{"compound": "MoAgCuTe4", "space_group": "P222, #16", "method": "rev-vdW-DF2", "ΔE_mix vs. P-42m Cu2MoTe4 and P-42m Ag2MoTe4 [meV atom⁻¹]": -0.660}